First-principles data

| Crystal | Symmetry | Theory | avg. distance from W to its 7 NNs [Å] |
|---|---|---|---|
| TiW7O16 | P1 | r2SCAN | 2.072 |
| Ti3W5O16 | P1 | r2SCAN | 2.064 |